DFT results

| compound | symmetry | method | result |
|---|---|---|---|
| Cr₂Ni₆Rh | Fmmm, #69 | r2SCAN | single-crystal elastic constant C11 264 GPa; single-crystal elastic constant C12 137 GPa; single-crystal elastic constant C13 154 GPa; single-crystal elastic constant C22 271 GPa; single-crystal elastic constant C23 146 GPa; single-crystal elastic constant C33 265 GPa |
| Ruddlesden-Popper Ca₄Ti₃O₁₀ | - | r2SCAN | single-crystal elastic constant C44 98.2 GPa; single-crystal elastic constant C55 97.6 GPa; single-crystal elastic constant C66 91.8 GPa |
| Pd₃Te₄ | C2/m, #12 | r2SCAN | single-crystal elastic constant C11 102 GPa; single-crystal elastic constant C12 58.7 GPa; single-crystal elastic constant C13 56.7 GPa; single-crystal elastic constant C22 127 GPa; single-crystal elastic constant C23 68.4 GPa; single-crystal elastic constant C33 115 GPa |
| Sr₂Ni(SeO₃)₃ | P1̄, #2 | r²SCAN+U | single-crystal elastic constant C45 -5.5 GPa; single-crystal elastic constant C46 -1.2 GPa; single-crystal elastic constant C56 -2.7 GPa |
| Y2Cu4AuGa3 | P-4m2 | r2SCAN | single-crystal elastic constant C11 128 GPa; single-crystal elastic constant C12 88.9 GPa; single-crystal elastic constant C13 99.7 GPa; single-crystal elastic constant C33 139 GPa; single-crystal elastic constant C44 37.2 GPa; single-crystal elastic constant C66 35.8 GPa |
| C7H11MnN5O7 | P-1 | r²SCAN+rVV10 | single-crystal elastic constant C24 -11.4 GPa; single-crystal elastic constant C25 -4.8 GPa; single-crystal elastic constant C26 -2.3 GPa; single-crystal elastic constant C34 -3.8 GPa; single-crystal elastic constant C35 -11.3 GPa; single-crystal elastic constant C36 3.3 GPa |
| orthorhombic arsenic anhydride | - | r2SCAN | single-crystal elastic constant C44 74.7 GPa; single-crystal elastic constant C55 71.3 GPa; single-crystal elastic constant C66 73.5 GPa |
| FeTaTe₃ | P2₁/m, #11 | r²SCAN+rVV10 | single-crystal elastic constant C44 28.5 GPa; single-crystal elastic constant C55 20.5 GPa; single-crystal elastic constant C66 15.7 GPa; single-crystal elastic constant C15 -4.7 GPa; single-crystal elastic constant C25 -1.9 GPa; single-crystal elastic constant C35 -21.6 GPa |
| TiTe₄ | P4/mcc, #124 | r²SCAN+rVV10 | single-crystal elastic constant C11 86.0 GPa; single-crystal elastic constant C12 22.2 GPa; single-crystal elastic constant C13 9.3 GPa; single-crystal elastic constant C33 61.2 GPa; single-crystal elastic constant C44 14.6 GPa; single-crystal elastic constant C66 33.1 GPa |
| Cs2NaAl3F12 | R-3m | r2SCAN | single-crystal elastic constant C11 131 GPa; single-crystal elastic constant C12 38.7 GPa; single-crystal elastic constant C13 27.3 GPa; single-crystal elastic constant C33 70.7 GPa; single-crystal elastic constant C44 14.7 GPa; single-crystal elastic constant C14 2.7 GPa |
| BaSrP₂O₇ | Pnma, #62 | r2SCAN | single-crystal elastic constant C11 130 GPa; single-crystal elastic constant C12 40.3 GPa; single-crystal elastic constant C13 39.4 GPa; single-crystal elastic constant C22 101 GPa; single-crystal elastic constant C23 36.7 GPa; single-crystal elastic constant C33 95.0 GPa |
| SrPtZn | Pnma, #62 | r2SCAN | single-crystal elastic constant C11 103 GPa; single-crystal elastic constant C12 49.5 GPa; single-crystal elastic constant C13 52.3 GPa; single-crystal elastic constant C22 118 GPa; single-crystal elastic constant C23 68.9 GPa; single-crystal elastic constant C33 99.0 GPa |